1. the reaction CCHCHCCCH2CH2CO* → CH2CH2CCCHCHC* + CO* on Ir(211): rev-vdW-DF2 C···C distance in the TS, breaking bond 1.89 Å, imaginary frequency of the transition state (magnitude, rigid slab) 342 cm^-1, q_ads(TS), net Bader charge -0.64 e, ZPE correction to the forward barrier -0.06 eV
2. dissociation step *CCC → *C2 + *C on the (110) facet of Mo: rev-vdW-DF2 C···C distance in the TS, breaking bond 1.87 Å, imaginary frequency of the transition state (magnitude, rigid slab) 446 cm^-1, q_ads(TS), net Bader charge -2.20 e, ZPE correction to the forward barrier -0.06 eV
3. ring opening of adsorbed cyclo[CH2CHCHCHCHCH] to adsorbed CH2CHCHCHCHCH on Cu(111): rev-vdW-DF2 C···C distance in the TS, breaking bond 2.25 Å, imaginary frequency of the transition state (magnitude, rigid slab) 380 cm^-1, q_ads(TS), net Bader charge -0.60 e, ZPE correction to the forward barrier -0.13 eV
4. CHC(CH)O* dissociation into CHCO* and CH* on Ru(10-15): rev-vdW-DF2 C···C distance in the TS, breaking bond 1.95 Å, imaginary frequency of the transition state (magnitude, rigid slab) 424 cm^-1, q_ads(TS), net Bader charge -1.18 e, ZPE correction to the forward barrier -0.09 eV
5. dissociation of adsorbed CH2C to adsorbed CH2 and C on the Ru/Si termination of CsCl-type RuSi(110): rev-vdW-DF2 C···C distance in the TS, breaking bond 2.05 Å, imaginary frequency of the transition state (magnitude, rigid slab) 320 cm^-1, q_ads(TS), net Bader charge -1.73 e, ZPE correction to the forward barrier -0.08 eV
6. C2H4_ad → 2 CH2_ad on Ni(111): rev-vdW-DF2 C···C distance in the TS, breaking bond 2.03 Å, imaginary frequency of the transition state (magnitude, rigid slab) 429 cm^-1, q_ads(TS), net Bader charge -0.59 e, ZPE correction to the forward barrier -0.12 eV
7. reaction CCCC* → 2 C2* on Si-terminated MnP-type RhSi(011) (axes b < a < c): rev-vdW-DF2 C···C distance in the TS, breaking bond 2.22 Å, imaginary frequency of the transition state (magnitude, rigid slab) 314 cm^-1, q_ads(TS), net Bader charge -2.64 e, ZPE correction to the forward barrier -0.08 eV
8. CHCO* dissociation into CH* and CO* on Rh(111): rev-vdW-DF2 C···C distance in the TS, breaking bond 1.59 Å, imaginary frequency of the transition state (magnitude, rigid slab) 171 cm^-1, q_ads(TS), net Bader charge -0.51 e, ZPE correction to the forward barrier -0.06 eV
9. cleavage of adsorbed C2H2 into 2 surface-bound CH fragments on the silicon-terminated (011) surface of IrSi (unit cell with b < a < c): rev-vdW-DF2 (remark: a much lower path may exist) C···C distance in the TS, breaking bond 1.89 Å, imaginary frequency of the transition state (magnitude, rigid slab) 461 cm^-1, q_ads(TS), net Bader charge -1.67 e, ZPE correction to the forward barrier -0.09 eV
10. breakdown of CH2CCHCCH already adsorbed on Ni/Si-terminated NiSi(111) into CH2CCHC* and CH*: rev-vdW-DF2 (remark: the saddle has no imaginary mode on a rigid slab; a much lower path may exist) C···C distance in the TS, breaking bond 2.54 Å, q_ads(TS), net Bader charge -3.65 e, ZPE correction to the forward barrier -0.08 eV
11. reaction star-C4* → CCC* + C* on Si-terminated C54-TiSi2(111), star-C4: three bare carbon atoms around a fourth: rev-vdW-DF2 (remark: the surface itself rearranges) C···C distance in the TS, breaking bond 2.12 Å, imaginary frequency of the transition state (magnitude, rigid slab) 381 cm^-1, q_ads(TS), net Bader charge -4.66 e, ZPE correction to the forward barrier -0.05 eV
12. breakdown of C2H5 already adsorbed on Al/Co-terminated CoAl(110) into CH3* and CH2*: rev-vdW-DF2 C···C distance in the TS, breaking bond 2.01 Å, imaginary frequency of the transition state (magnitude, rigid slab) 496 cm^-1, q_ads(TS), net Bader charge -0.70 e, ZPE correction to the forward barrier -0.06 eV